First-principles data

formula  space group  system  theory  remark  defect formation enthalpy ΔH_f [eV]
In₂CO  #160  neutral In-site vacancy (V_In) (next to 1 C and 3 O), 28-atom supercell, elemental reference states  GGA-PBE  -  1.48
TaWMoN3  P3m1  neutral Ta vacancy, 24-atom cell, from the pure elements  PET-OMat-S (machine-learned potential)  -  0.60
Cd5SeTe4  Cm  neutral Cd vacancy (site 3 of 5), 30-atom cell, from the pure elements  GGA-PBEsol  -  2.72
GeBiSb3Te7  P3m1  neutral Te vacancy (site 6 of 7), 36-atom cell, from the pure elements  PET-OMat-S (machine-learned potential)  doubtful: it includes the strain energy of another functional's geometry  1.48